Computed values

Ti2AgIn (P4/mmm) was studied in PBEsol, where its atomic volume equals 17.4 Å^3/atom.
CaBi2O4 (R-3m, rhombohedral) (on the lattice of SrBi2O4) was studied in DD-r²SCANH, where its calculated lowest direct band-gap energy E_dir equals 4.360 eV.
Within LDA (VWN), Li2Ga (Cmcm) (+1% uniaxial strain along [010]) is found to have a calculated band gap of 0.00 eV.
BaSr2S3 (P-3m1, trigonal) was studied in r²SCAN-L, where its atomic volume equals 29.0 Å^3/atom.
Ca2MgSe3 (P-3m1, trigonal) was studied in r2SCAN, where its θ_D from the mean sound velocity equals 346.8 K.
Within HSE06, MgYCu2 (Fm-3m, cubic) (remark: without LO-TO splitting) is found to have a highest Γ-point phonon frequency of 227 cm^-1.
CaTi2Cu3 (P4/mmm, tetragonal) (on the lattice of CaTi2Ir3) was studied in HSE06, where its DOS within ~0.2 eV of E_F equals 0.486 states/eV per atom, its DOS spin polarization near E_F equals -14.47 % and its maximum local spin moment equals 0.794 μ_B.
RbLi2H3 (I4/mmm, tetragonal) was studied in PBEsol, where its mean electronic dielectric constant ε_∞ equals 3.542, its orientationally averaged refractive index in the long-wavelength limit equals 1.882 and its birefringence n_∥ − n_⊥ relative to the optic axis equals -0.049.